With DD-PBE0 on HSE06 geometries, we obtain for the (Al_Zr–Cl_O) defect complex in monoclinic ZrO₂ (space group P2₁/c) (charge +1, spin 1/2, on the O site with 3 Zr at a mean 2.09 Å, about C1 symmetry, nucleus: O with 3 Zr at 2.06 to 2.17 Å, 2.65 Å from the atom with the most spin) (remark: this charge is never the stable one; the sign means little, as η is near 1) an oxygen-17 quadrupole coupling constant (QCC) of -0.74 MHz.
Calculations on the (Mg_Al–Hᵢ) defect complex in θ-Al₂O₃ (charge -1, spin 1/2, on the Al site with 6 O at a mean 1.93 Å, about C1 symmetry, nucleus: O with 3 Al at 1.77 to 1.87 Å, 2.26 Å from the atom with the most spin) with r2SCAN on HSE06 geometries (remark: this charge is never the stable one) yield an oxygen-17 quadrupole coupling constant (QCC) of 2.89 MHz and a net unpaired spin inside the atomic Voronoi polyhedron of 0.032 electrons.